First-principles data

| compound | symmetry | system | functional | remark | result |
|---|---|---|---|---|---|
| monoclinic HfO<sub>2</sub> | P2<sub>1</sub>/c | Ni at an interstitial site, total magnetic moment 1 μB for q = -1 and 0 μB for q = -2 | DD-r²SCAN | one charge is never the lowest (negative U) | E(-1/-2) - E<sub>VBM</sub> 5.69 eV; E<sub>CBM</sub> - E(-1/-2) 0.89 eV |
| 4H-SiC | P63mc | B on C's site next to Ga on Si's site, in its lowest form at each charge | DD-r²SCAN | the pair may not be bound; not checked against measurements | E(-1/-2) - E<sub>VBM</sub> 2.10 eV; pressure derivative of the (-1/-2) level position above the valence-band maximum 5 meV/GPa; shift per unit pressure of the (-1/-2) trap depth measured from the conduction band edge, E<sub>C</sub> − E<sub>T</sub> -1 meV/GPa |
| ordered Hf<sub>0.5</sub>Zr<sub>0.5</sub>O<sub>2</sub> | Pc | Si dopant on a Hf site, total spin moment of 0 μB in the 0 charge state and 1 μB in the -1 charge state, with a metastable structure in the -1 charge state | DD-r²SCAN | it has rearranged away from the named sites | E(0/-1) - E<sub>VBM</sub> 5.65 eV; E<sub>CBM</sub> - E(0/-1) 0.68 eV |